Simulation summary

Crystal; System; Theory; Remark; Shortest bond from adsorbate C to surface Pt [Å]; C-H bond length within the adsorbate [Å]; Longest C-C bond length within the adsorbate [Å]
CH2CHCH2* on Si-terminated PtSi(011) (b < a < c) at a preadsorbed Pt coverage of 12.7 nm⁻²; surface cell area 1.58 nm²; rev-vdW-DF2; "the surface itself rearranges; the layer rearranges into a lower form than its reference; the layer has a lower arrangement that the search missed; the layer is metastable"; 2.13; 1.10; 1.48